First-principles data

Formula; Symmetry; System; Functional; Remark; Result
C (carbon); Fd3̄m; substitutional vanadium, in its lowest form at each charge; hybrid DFT (HSE06); -; "ε(+1/0) − E_VBM at ΔV/V = -1.5% (hydrostatic) 1.415 eV; ε(+1/0) − E_VBM at ΔV/V = +1.5% (hydrostatic) 1.296 eV; E_v-referenced +1/0 charge-state transition energy at -2% biaxial strain in the (001) plane, most favourable orientation 1.198 eV; E_v-referenced +1/0 charge-state transition energy at +2% biaxial strain in the (001) plane, most favourable orientation 0.886 eV; (+1/0) charge transition level above the VBM at -1% strain under uniaxial stress along [110], most favorable defect orientation 1.391 eV; (+1/0) charge transition level above the VBM at +1% strain under uniaxial stress along [110], most favorable defect orientation 1.331 eV"
gaseous triisopropylaluminium (Al(iPr)3); -; "C atom (bonded to 3 H and C; one of 6 alike), isolated molecule"; r2SCAN ΔSCF on r2SCAN+rVV10 geometries; its lab check passed, but lacked some of these elements; "C 1s BE (vs. E_vac, one-point calibration to experiment) 290.18 eV; XPS chemical shift of C 1s vs. C bonded to 4 H in CH₄(g) -0.66 eV; C 1s initial-state shift vs. C bound to 4 H in CH₄(g) 0.18 eV; C 1s final-state shift (screening part only) vs. C bonded to 4 H in CH₄(g) -0.84 eV"
gas-phase reaction Cu(acac)2 + H2 → CuH(acac) + Hacac; -; acac: acetylacetonato; PBE0-D3(BJ); "not checked against measurements; the saddle lies below the separated products; oxidative addition wasn't searched"; "ΔH‡ (298 K), one step, relative to separated reactants 115.3 kJ/mol; activation entropy ΔS‡ at 298 K and 1 bar, elementary step, referenced to the isolated reactants -98 J/(mol K)"
Ni₂Si (dinickel silicide); Pnma; O trapped at a vacancy of Si; RPBE on rescaled r2SCAN geometries; not checked against measurements; "log10 of the vacancy concentration per host atom required to trap 50% of the O at 100 °C -9.1; log10 of the vacancy concentration per host atom required to trap 50% of the O at 400 °C -5.2; log10 of the vacancy concentration per host atom required to trap 50% of the O at 800 °C -3.4"
gaseous Ru(acac); -; name: (acetylacetonato)ruthenium; r2SCAN-D4//ωB97X-D3(BJ); a ground state's spin is unsure; electronic spin-state splitting E_quartet − E_doublet 0.20 eV
aqueous cleavage of the Si-N bond of Si(NH2)3-N(SiH3)2 (a cluster model of silicon nitride) by water (helped by NH4⁺); -; 3 further explicit waters, etchant at 1 mol/L, associative path; ωB97M-V/SMD//B3LYP-D4; "this method missed its lab check; in ωB97M-V/SMD it lies below a neighboring minimum, so is no barrier from that side"; ΔG‡ of TS5 measured from the separated reactants (H-transfer step, 25 °C) 24.6 kJ/mol
transition state of the gas-phase silylation Ir(EtCp)(cod) + SiH4 → Ir(SiH3)(cod) + EtCpH; -; "singlet path, step 1 of 2; EtCpH: 1-ethylcyclopentadiene, cod: 1,5-cyclooctadiene"; ωB97X-D3(BJ); -; "r(Ir–C) of the scissile bond 2.17 Å; Ir-C Mayer bond order (bond broken by the reaction) 1.60; r(H–Si) of the scissile bond 1.50 Å; H-Si Mayer bond order (bond broken by the reaction) 0.82; Ir–Si distance (bond formed in the reaction) 2.97 Å; bond order (Mayer) of the Ir–Si bond formed on going from reactants to products 0.19"
surface reaction CNH(ads) → NH(ads) + C(ads) on Si-terminated MnP-type RhSi(011) (indexed with b < a < c); -; -; harmonic transition-state theory on RPBE//rev-vdW-DF2; the barrier may be too low, as DFT didn't follow the whole path; "log10 k_fwd (s⁻¹) at 200 °C -11.7; log10 k_fwd (s⁻¹) at 300 °C -7.3; log10 k_fwd (s⁻¹) at 400 °C -4.2; 300 °C reverse rate constant per site at unit coverages, log10(k/s⁻¹) 3.9"
bare CuO(111); -; reaction Cu* + HCOOH(g) → Cu(HCOO)* + H* (on O) at a top Cu atom (originally bonded to 3 O), 1.39 nm² cell; HSE06-D3(BJ)//r2SCAN+rVV10; "not checked against measurements; r2SCAN+rVV10 distorts this crystal's cell"; ligand uptake energy (negative = exothermic) -2.25 eV
scission of CH₃NCH* into CH₂NCH* and H* on the (011) face of IrSi terminated by Si (axes b < a < c); -; -; rev-vdW-DF2; this method missed its lab check; activation energy from the adsorbed reactant 1.30 eV
Sr-doped, O-deficient tetragonal Hf₀.₅Zr₀.₅O₂ (P42/nmc) with Sr on 6.25% of cation sites and compensating vacancies on 3.12% of O sites; -; stress-free, one quasi-random Hf15Zr15Sr2O62 cell; DFT (r2SCAN); "not checked against measurements; the tetragonal cell is distorted, and is tetragonal only on average"; "shortest axis of the pseudocubic unit cell 5.121 Å; intermediate-length cell edge in the pseudocubic setting 5.132 Å; longest cell edge in the pseudocubic setting 5.186 Å"
ZrNi₂Al₅; I4/mmm; averaged over orientations, single crystal with fully diffuse surfaces; r2SCAN + spin-orbit coupling + a Boltzmann size-effect model; "not checked against measurements; its bulk resistivity comes from a calculation that missed its lab check"; "line resistivity at 295 K (5 nm CD, aspect ratio 1) 60.3 μΩ-cm; line resistivity at 295 K (10 nm CD, aspect ratio 1) 38.2 μΩ-cm; line resistivity at 295 K (20 nm CD, aspect ratio 1) 26.9 μΩ-cm; line resistivity at 295 K (50 nm CD, aspect ratio 1) 20.2 μΩ-cm"
vacuum-separated HfO₂ (111) slab containing 5 cation layers and constructed from the monoclinic structure (space group P21/c); -; with 3 H2O taken up on each face per 49 Å² cell; r2SCAN on r2SCAN+rVV10 geometries; not checked against measurements; excess energy over the bulk monoclinic (P21/c) polymorph and free H₂O molecules at 0 K 11.6 meV per cation
α-cristobalite SiO2(101) with 4.9 NH2 per nm²; -; band of the symmetric N-H stretch of hydrogen-bonded NH2 bonded to Si (one mode per cell) at the reacting site after the step N-H* + Hf(NEtMe)4 → N-Hf(NEtMe)3* + HNEtMe, 1.6 nm² cell; DFT (PBEsol); "not checked against measurements; one of several forms of this termination; the product may have lower forms"; IR intensity per cell with the field normal to the surface 83 km/mol
RuAl; Pm-3m; randomly placed interstitial O atoms, 11.8 per 100 lattice sites; r2SCAN on PBEsol geometries; -; electronic density of states at the Fermi energy, N(E_F) 0.44 states/(eV atom)
SiH₂F₂ on Si-terminated Mo₃Si(110); -; -; detailed balance with unit sticking on RPBE//rev-vdW-DF2; the same calculation in rev-vdW-DF2 missed its lab check on binding energies; "log₁₀ of the desorption rate coefficient in s⁻¹ at 200 °C 8.4; log₁₀ of the desorption rate coefficient in s⁻¹ at 300 °C 9.9; log₁₀ of the desorption rate coefficient in s⁻¹ at 400 °C 10.9"